Task: estimate the LDA+U result for LiFeO3 in No. 148.
Answer: theoretical electronic band gap 1.49 eV

Q: What does r2SCAN give for Nb4B2SnTe in No. 187?
A: The theoretical electronic band gap is 0.00 eV.

Q: What does SOGGA give for CuC2N3 in No. 63?
A: The theoretical electronic band gap is 2.37 eV.

Task: estimate the HSE06 result for InGa3AlAs2Sb3 in No. 8 (at p = 4.5 GPa).
Answer: theoretical electronic band gap 1.12 eV